With binary-encounter-Bethe (BEB) theory on Hartree-Fock orbitals with an ωB97M-V threshold, we obtain for gaseous ZnMe(OPh) (name: methyl(phenoxo)zinc) (remark: not checked against measurements) a peak total electron-impact ionization cross section of 19.3 Å² and an electron energy at the peak of the ionization cross section of 78 eV.
With RPBE on rescaled r²SCAN geometries, we obtain for cleavage on the (111) plane of ZrC [Fm-3m] (with a stepped cut in a cell of 6.66 × 6.66 Å at 60°) (remark: not checked against measurements; may depend on the slab's thickness) a relaxed work of separation (both faces together, for the lowest structure found in r2SCAN) of 4.81 J/m².
Calculations on the bond-breaking step that turns adsorbed SiH$_2$I$_2$ into adsorbed SiHI$_2$ plus hydrogen adatom on Co/Si-terminated CoSi$_2$(110) with harmonic transition-state theory on rev-vdW-DF2 (remark: this method missed its lab check on barriers; it probably has a faster way to split; no saddle was found on the path) yield a log10 of the forward rate constant in s⁻¹ (200 °C) of 10.8, a log10 of the forward rate constant in s⁻¹ (300 °C) of 11.3, a log10 of the forward rate constant in s⁻¹ (400 °C) of 11.7, a log10 of the backward rate constant in s⁻¹ (300 °C, per site at unit coverages) of 3.3 and a log10 of the reaction probability per collision from the gas (300 °C) of 0.0.
Calculations on an O atom (bonded to 2 In and 2 Ga; 3.73 Å from the defect) at interstitial H (charge +1; as a hydroxyl; nearest metals In at 2.6 Å, In at 2.7 Å, In at 2.7 Å, In at 3.0 Å and Ga at 3.0 Å) in amorphous indium gallium oxide with an atomic In:Ga ratio of 1:1 with LAK on r²SCAN geometries (remark: such values missed their lab check; a learned potential made the glass; includes a lasting rearrangement of the glass) yield a quadrupole coupling C_Q of ¹⁷O of 2.50 MHz.
With PBE0-D3(BJ)/SMD//B3LYP-D4, we obtain for the H$_3$PO$_4$ + SiF(OH)$_3$ reaction leading to HF + Si(OH)$_3$(OP(O)(OH)$_2$) in an aqueous medium (1 M undissociated species in pure water, implicit solvent only) (remark: checked against only a few measurements; the continuum hydrates HF too weakly) a Gibbs energy of reaction at 25 °C of 39.8 kJ/mol.
With HSE06-D3(BJ)//r²SCAN+rVV10, we obtain for FC6H4NH2 adsorbed on amorphous SiO2 with 4.1 OH per nm² (1.45 nm² cell) (remark: not checked against measurements; one patch of a glass that a learned potential made; the slab has a lower form) a molecular adsorption energy (negative if bound) of -1.21 eV.
With r²SCAN+rVV10, we obtain for free-standing HfO$_2$(111) (cubic P$\bar{4}$3m parent phase, thickness of 5 cation layers) (44 Å² surface cell, 2 × (one O swapped for 2 F) on each of the top and bottom faces) (remark: not checked against measurements; the film left that phase as it relaxed, and what it became depends on the search) a mean bond length of F bound to 1 cation (at the surface) of 1.89 Å, a mean Bader charge of F bound to 1 cation (at the surface) of -0.67 e, a mean bond length of F bound to 2 cations (at the surface) of 2.13 Å, a mean Bader charge of F bound to 2 cations (at the surface) of -0.75 e, a mean bond length of O bound to 3 cations (at the surface) of 2.09 Å and a mean Bader charge of O bound to 3 cations (at the surface) of -1.30 e.
With DFT (r2SCAN), we obtain for amorphous gallium zinc oxide (1:5 Ga:Zn) with one O replaced by N (O site, first-shell Zn at 1.93, 1.95, 1.95 and 2.02 Å in the undefected cell) (remark: a learned potential made the glass; not checked against measurements, and a related check on crystals missed; one site in one model) a reaction energy of filling the O vacancy (negative if favourable) (from ½N2, charge 0 when empty and -1 when filled, Fermi level at the conduction band minimum) of -0.02 eV and a reaction energy of filling the O vacancy (negative if favourable) (from ½N2, charge +2 when empty and -1 when filled, Fermi level at the conduction band minimum) of -1.52 eV.
Calculations on SiI$_4$ adsorbed on tetragonal MoSi$_2$(110) with mixed Mo/Si termination with detailed balance with unit sticking on optB88-vdW//rev-vdW-DF2 (remark: the same calculation in rev-vdW-DF2 missed its lab check on binding energies) yield a log10 of the desorption rate constant in s⁻¹ (200 °C) of -16.7, a log10 of the desorption rate constant in s⁻¹ (300 °C) of -10.9 and a log10 of the desorption rate constant in s⁻¹ (400 °C) of -6.8.
With ωB97M-V//ωB97X-D3(BJ), we obtain for the gas-phase reaction MoOF4 + Si(NH2)(OSiH3)3 → Mo(OSi(OSiH3)3)(NH2)F4 (second reactant: a molecular model of an amino group on oxide; surface modeled: silicon oxynitride) (remark: not checked against measurements) an activation enthalpy at 298 K (from separated reactants, singlet path) of 86.7 kJ/mol.
With rev-vdW-DF2//r²SCAN+rVV10, we obtain for the reaction toluidine → C7H8N* + H* (by C-H scission; toluidine = p-toluidine) on bare copper(111) (A = 0.88 nm² per cell) (remark: not checked against measurements) a reaction energy (from the separated reactants to the adsorbed products) of -0.17 eV.
With r²SCAN+rVV10 + transition-state theory with a kT/h prefactor, we obtain for a regular Si-Si bond near the SiO$_2$/strained-Si$_{0.75}$Ge$_{0.25}$(001) interface (lattice-matched in plane to Si) (1.6 Å into the Si0.75Ge0.25 from interface 1, total charge 0, reaction: Si-Si + NH3 → Si-NH2 + H-Si) (remark: one path at one site in one model; the start differs between HSE06 and r2SCAN; not checked against measurements) a log10 of the zero-point-corrected forward rate per second (at 125 °C) of -15.0 and a log10 of the zero-point-corrected forward rate per second (at 400 °C) of -3.3.
Calculations on CH$_3$Br* dissociation into CH$_3$* and Br* on the Si-terminated C49-TiSi$_2$(021) surface (a < c < b) with rev-vdW-DF2 (remark: not checked against measurements) yield a reaction energy (each species adsorbed separately) of -2.22 eV.
Calculations on the $\mathrm{Al_{Si}}$-$\mathrm{Pt_{Si}}$ associate in diamond cubic Si [Fd$\bar{3}$m] (charge 0, spin 1/2, about C1 symmetry, nucleus: Si with 3 Si at 2.34 to 2.36 Å and 1 Al at 2.43 Å, 6.07 Å from the atom with the most spin) with DD-PBE0 on HSE06 geometries yield a net spin on the atom (in its Voronoi cell) of 0.044 electrons.
With PBE0-D3(BJ), we obtain for the gas-phase reaction Cd(NH2)2 → Cd(NH2) + NH2 a Cd-N distance to the leaving ligand in the reactant of 2.005 Å, a total Wiberg-Mayer bond order to the leaving ligand of 0.58, a relaxed force constant of the bond that breaks of 245 N/m, a Bader charge on the leaving ligand in the reactant of -0.49 e and an electronic dissociation energy to unrelaxed fragments of 298 kJ/mol.
With r²SCAN on r²SCAN+rVV10 geometries, we obtain for a Cl atom (bonded to Si, and to Ru of the surface; Cl-Si 2.20 Å, Cl-surface Ru 2.56 Å) of intact adsorbed Si2Cl6 on (0001) face of ruthenium with 25% of its hcp hollows filled by oxygen in a 2×2 superstructure (adsorbed at a surface density of 0.99 × 10¹⁴ per cm²) (remark: at best metastable, as a reacted form is lower) a Bader charge of Cl (ground state) of -0.67 e, a Bader charge of Cl (with the core hole, counting its charge) of -0.08 e and an adsorbate's gain of Bader electrons with the core hole (which overstates the charge transfer) of 0.57.